* corundum-type Ti2O3 (R-3c): MVS theoretical band gap 0.00 eV [observed: band gap = 0.1 eV (α, approximate value)]
* TiCoAgAl (P4mm), (110) surface, 4.0 Å film: r2SCAN (remark: doubtful) electronic DOS in a window of about ±0.2 eV centered on the Fermi energy 0.830 states/eV per atom
* MnCoFe2Pt4Pd2Ni2 (Pm): HSE06 (remark: doubtful: it includes the strain energy of another functional's geometry) formation energy -0.32 eV atom⁻¹
* AgPdCa$_{4}$ (P4/mcc, #124): HSE06 electronic DOS in a window of about ±0.4 eV centered on the Fermi energy 0.565 states/eV per atom
* SnZrS$_{3}$Se (Imm2, #44), Pb incorporated on the Sn sublattice, 1 in 4: LDA (remark: doubtful: it includes the strain energy of another functional's geometry) ΔE$_{sub}$ 1.05 eV
* SnTiPb$_{2}$O$_{6}$ (Pmm2, #25): r2SCAN atomic volume 13.2 Å3/atom
* (110)-oriented Mo$_{3}$W$_{2}$ surface (I4/mmm, #139), 6.7 Å film: PBEsol work function Φ 4.84 eV
* Ni$_{2}$Nb (Fd-3m, #227), Mn incorporated on the Ni sublattice, 1 in 16: PBEsol electronic DOS in a window of about ±0.4 eV centered on the Fermi energy 1.388 states/eV per atom, spin polarization near the Fermi level 0.02 %, total spin moment per cell 0.583 Bohr magnetons, maximum site-projected spin moment 1.104 Bohr magnetons